Calculated properties

the reaction H2* → 2 H* on Rh(111) precovered with 2.5 (MeCp) per nm² (1.57 nm² cell) was studied in harmonic transition-state theory on optB88-vdW//rev-vdW-DF2 (remark: the same calculation in rev-vdW-DF2 missed its lab check on clean surfaces' barriers; any barrier to entering the layer is left out; no saddle, as the path falls straight to the products), where its log10 γ (reaction probability per gas-phase collision with the surface, no blocking by the layer, 300 °C) equals -2.1.
*H2O → *OH + *H on PF3*-precovered Ir(111), 2.9 PF3* nm⁻² (lateral cell area: 1.03 nm²) was studied in harmonic transition-state theory on rev-vdW-DF2 (remark: this method missed its lab check on clean surfaces' barriers; any barrier to entering the layer is left out), where its log10 γ (reaction probability per gas-phase collision with the surface, no blocking by the layer, 300 °C) equals -4.7.